First-principles data

When interstitial carbon just below the Al/Rh-terminated (110) surface of RhAl (1.3 C atoms/nm², lowest-energy site 2.15–4.3 Å below the surface) is calculated with BEEF-vdW on rescaled rev-vdW-DF2 geometries (remark: the same calculation in rev-vdW-DF2 missed its lab check on pure metals), the absorption energy (C taken from gaseous CH4 minus 2 H2, negative if exothermic) is 4.90 eV and the energy relative to C on the surface is 1.70 eV.

When subsurface interstitial N under the Mo(110) surface (1.8 N atoms/nm², most stable site 2.15 to 4.3 Å deep) is calculated with BEEF-vdW on rescaled rev-vdW-DF2 geometries (remark: the same calculation in rev-vdW-DF2 missed its lab check on pure metals), the absorption energy (N taken from gaseous NH3 minus 3/2 H2, negative if exothermic) is 1.39 eV and the energy relative to N on the surface is 2.24 eV.

When atomic hydrogen incorporated interstitially just below the (100)-oriented Cu surface (1.7 H atoms/nm², lowest-energy site 2.15–4.3 Å below the surface) is calculated with RPBE on rescaled rev-vdW-DF2 geometries (remark: the same calculation in rev-vdW-DF2 missed its lab check on pure metals), the absorption energy (H taken from gaseous ½ H2, negative if exothermic) is 0.54 eV and the energy relative to H on the surface is 0.49 eV.

When subsurface H interstitial at the Si-terminated Mo3Si(110) surface (1.5 H atoms/nm², lowest-energy site 2.15–4.3 Å below the surface) is calculated with rev-vdW-DF2 (remark: this method missed its lab check on pure metals), the absorption energy (H taken from gaseous ½ H2, negative if exothermic) is 0.92 eV and the energy relative to H on the surface is 1.02 eV.

When subsurface interstitial H under the ferromagnetic Co(0001) surface (H coverage of 2.1 atoms/nm², most favorable site at most 2.15 Å beneath the surface) is calculated with rev-vdW-DF2 (remark: this method missed its lab check on pure metals), the absorption energy (H taken from gaseous ½ H2, negative if exothermic) is 0.26 eV and the energy relative to H on the surface is 0.82 eV.

We ran RPBE on rescaled rev-vdW-DF2 geometries on subsurface interstitial H under the Si-terminated tetragonal MoSi2(112) surface (1.2 H atoms/nm², most stable site 2.15 to 4.3 Å deep) (remark: the same calculation in rev-vdW-DF2 missed its lab check on pure metals) and found that its absorption energy (H taken from gaseous ½ H2, negative if exothermic) is 1.04 eV and its energy relative to H on the surface is 1.52 eV.

When atomic nitrogen incorporated interstitially just below the (111)-oriented Pt surface (N coverage of 2.1 atoms/nm², most favorable site at most 2.15 Å beneath the surface) is calculated with BEEF-vdW on rescaled rev-vdW-DF2 geometries (remark: the same calculation in rev-vdW-DF2 missed its lab check on pure metals), the absorption energy (N taken from gaseous NH3 minus 3/2 H2, negative if exothermic) is 1.83 eV and the energy relative to N on the surface is 0.66 eV.

We ran r²SCAN+rVV10 on rescaled rev-vdW-DF2 geometries on atomic nitrogen incorporated interstitially just below the (100)-oriented Rh surface (1.7 N atoms/nm², lowest-energy site 2.15–4.3 Å below the surface) (remark: the same calculation in rev-vdW-DF2 missed its lab check on pure metals) and found that its absorption energy (N taken from gaseous NH3 minus 3/2 H2, negative if exothermic) is 2.59 eV and its energy relative to N on the surface is 2.27 eV.

When atomic carbon incorporated interstitially just below the (111)-oriented Pd surface (1.7 C atoms/nm², lowest-energy site 2.15–4.3 Å below the surface) is calculated with rev-vdW-DF2 (remark: this method missed its lab check on pure metals), the absorption energy (C taken from gaseous CH4 minus 2 H2, negative if exothermic) is 1.49 eV and the energy relative to C on the surface is -0.37 eV.

We ran r²SCAN+rVV10 on rescaled rev-vdW-DF2 geometries on subsurface interstitial O under the Si-terminated MnP-type RhSi(011) surface (axes b < a < c, 1.3 O atoms/nm², most stable site up to 2.15 Å deep) (remark: the same calculation in rev-vdW-DF2 missed its lab check on pure metals) and found that its absorption energy (O taken from gaseous H2O minus H2, negative if exothermic) is 2.02 eV and its energy relative to O on the surface is 1.89 eV.

We ran r²SCAN+rVV10 on rescaled rev-vdW-DF2 geometries on subsurface interstitial H under the Al/Ir-terminated IrAl(110) surface (2.0 H atoms/nm², most stable site up to 2.15 Å deep) (remark: the same calculation in rev-vdW-DF2 missed its lab check on pure metals) and found that its absorption energy (H taken from gaseous ½ H2, negative if exothermic) is 0.81 eV and its energy relative to H on the surface is 1.53 eV.

We ran rev-vdW-DF2 on subsurface H interstitial at the Al-terminated Al3Ta(110) surface (1.4 H atoms/nm², lowest-energy site 2.15–4.3 Å below the surface) (remark: this method missed its lab check on pure metals) and found that its absorption energy (H taken from gaseous ½ H2, negative if exothermic) is 0.47 eV and its energy relative to H on the surface is 0.43 eV.

When subsurface interstitial N under the Al/Ni-terminated NiAl(110) surface (1.4 N atoms/nm², most stable site up to 2.15 Å deep) is calculated with RPBE on rescaled rev-vdW-DF2 geometries (remark: the same calculation in rev-vdW-DF2 missed its lab check on pure metals), the absorption energy (N taken from gaseous NH3 minus 3/2 H2, negative if exothermic) is 1.99 eV and the energy relative to N on the surface is 1.03 eV.

We ran BEEF-vdW on rescaled rev-vdW-DF2 geometries on a subsurface N interstitial at the Ir(211) stepped surface (1.4 N atoms/nm², lowest-energy site 2.15–4.3 Å below the surface) (remark: the same calculation in rev-vdW-DF2 missed its lab check on pure metals) and found that its absorption energy (N taken from gaseous NH3 minus 3/2 H2, negative if exothermic) is 3.60 eV and its energy relative to N on the surface is 3.26 eV.

We ran r²SCAN+rVV10 on rescaled rev-vdW-DF2 geometries on subsurface H interstitial at the Si-terminated IrSi(011) surface (axes b < a < c, 1.3 H atoms/nm², most stable site 2.15 to 4.3 Å deep) (remark: the same calculation in rev-vdW-DF2 missed its lab check on pure metals) and found that its absorption energy (H taken from gaseous ½ H2, negative if exothermic) is 0.63 eV and its energy relative to H on the surface is 1.16 eV.

We ran BEEF-vdW on rescaled rev-vdW-DF2 geometries on subsurface interstitial O under the Si-terminated TaSi2(10-12) surface (1.0 O atoms/nm², most stable site up to 2.15 Å deep) (remark: the same calculation in rev-vdW-DF2 missed its lab check on pure metals) and found that its absorption energy (O taken from gaseous H2O minus H2, negative if exothermic) is 1.14 eV and its energy relative to O on the surface is 2.54 eV.

We ran BEEF-vdW on rescaled rev-vdW-DF2 geometries on Al-terminated θ-CuAl2(001) with subsurface interstitial C (1.4 C atoms/nm², lowest-energy site 2.15–4.3 Å below the surface) (remark: the same calculation in rev-vdW-DF2 missed its lab check on pure metals) and found that its absorption energy (C taken from gaseous CH4 minus 2 H2, negative if exothermic) is 2.63 eV and its energy relative to C on the surface is 0.52 eV.

We ran RPBE on rescaled rev-vdW-DF2 geometries on subsurface interstitial H under the Si-terminated tetragonal WSi2(112) surface (1.2 H atoms/nm², most stable site up to 2.15 Å deep) (remark: the same calculation in rev-vdW-DF2 missed its lab check on pure metals) and found that its absorption energy (H taken from gaseous ½ H2, negative if exothermic) is 0.81 eV and its energy relative to H on the surface is 1.36 eV.

We ran rev-vdW-DF2 on subsurface C interstitial at the Si-terminated NbSi2(10-12) surface (C coverage of 1.0 atoms/nm², most favorable site at most 2.15 Å beneath the surface) (remark: this method missed its lab check on pure metals; a host atom moved far off its site) and found that its absorption energy (C taken from gaseous CH4 minus 2 H2, negative if exothermic) is 2.37 eV and its energy relative to C on the surface is 0.61 eV.

When atomic carbon incorporated interstitially just below the (10-10)-oriented Ru surface (C coverage of 1.4 atoms/nm², most favorable site at most 2.15 Å beneath the surface) is calculated with r²SCAN+rVV10 on rescaled rev-vdW-DF2 geometries (remark: the same calculation in rev-vdW-DF2 missed its lab check on pure metals), the absorption energy (C taken from gaseous CH4 minus 2 H2, negative if exothermic) is 2.39 eV and the energy relative to C on the surface is 0.80 eV.

We ran BEEF-vdW on rescaled rev-vdW-DF2 geometries on subsurface chlorine occupying an interstitial position in Si-terminated C54-type TiSi2(111) (axes a < b < c, 1.5 Cl atoms/nm², most stable site 2.15 to 4.3 Å deep) (remark: the same calculation in rev-vdW-DF2 missed its lab check on pure metals; the clean surface is partly reconstructed; metastable, as a structure with a displaced host atom lies over 1 eV lower) and found that its absorption energy (Cl taken from gaseous HCl minus ½ H2, negative if exothermic) is 4.35 eV and its energy relative to Cl on the surface is 5.24 eV.

We ran r²SCAN+rVV10 on rescaled rev-vdW-DF2 geometries on subsurface H interstitial at the Si-terminated PtSi(011) surface (axes b < a < c, 1.3 H atoms/nm², most stable site 2.37 to 4.73 Å deep) (remark: the same calculation in rev-vdW-DF2 missed its lab check on pure metals) and found that its absorption energy (H taken from gaseous ½ H2, negative if exothermic) is 1.45 eV.

When interstitial sulfur just below the Al/Sc-terminated (111) surface of Al3Sc (S coverage of 1.1 atoms/nm², most favorable site at most 2.15 Å beneath the surface) is calculated with r²SCAN+rVV10 on rescaled rev-vdW-DF2 geometries (remark: the same calculation in rev-vdW-DF2 missed its lab check on pure metals; metastable, as a structure with a displaced host atom lies over 1 eV lower), the absorption energy (S taken from gaseous H2S minus H2, negative if exothermic) is 0.58 eV and the energy relative to S on the surface is 2.86 eV.

When subsurface interstitial O under the ferromagnetic Ni(111) surface (2.1 O atoms/nm², most stable site 2.15 to 4.3 Å deep) is calculated with BEEF-vdW on rescaled rev-vdW-DF2 geometries (remark: the same calculation in rev-vdW-DF2 missed its lab check on pure metals), the absorption energy (O taken from gaseous H2O minus H2, negative if exothermic) is 2.91 eV and the energy relative to O on the surface is 2.81 eV.